We ran BEEF-vdW on the neutral V_Pu defect in plutonium triiodide [Cmcm] (24-atom simulation cell, Pu-rich chemical potentials) (remark: doubtful: it includes the strain energy of another functional's geometry) and found that its E_form is 5.56 eV.
When a neutral In interstitial in La9In3C2 [P-3m1] (28-atom cell, from the pure elements) is calculated with DFT (r2SCAN), the E_form is 1.05 eV.
We ran hybrid DFT (HSE06) on the neutral Oᵢ defect in C₂Ge₆Si₇Sn [Imm2] (32-atom cell, μi = μi(pure element)) (remark: doubtful: it includes the strain energy of another functional's geometry) and found that its E_form is -3.31 eV.
When a neutral O vacancy (site 4 of 4) in K2TaNbO6 [Cm] (30-atom cell, from the pure elements) is calculated with SevenNet-l3i5 (machine-learned potential), the E_form is 5.36 eV.
We ran hybrid DFT (HSE06) on the neutral Pd_Cu defect in Ca₂CuPd₂ [Immm] (30-atom cell, μi = μi(pure element)) (remark: doubtful: it includes the strain energy of another functional's geometry) and found that its E_form is -0.58 eV.
When the neutral V_Co defect (11-fold site) in CaCo₆Sb₄ [P6̄m2] (33-atom cell, μi = μi(pure element)) is calculated with SevenNet-0 (machine-learned potential), the E_form is 0.17 eV.
We ran DFT (r2SCAN) on the neutral V_S defect in hafnium disulfide [Fd3̄m] (24-atom simulation cell, S-rich chemical potentials) and found that its E_form is 4.07 eV.
When the neutral Zn_Mg defect in La₂MgZn [Fm3̄m] (32-atom cell, μi = μi(pure element)) is calculated with hybrid DFT (HSE06) (remark: doubtful: it includes the strain energy of another functional's geometry), the E_form is -0.52 eV.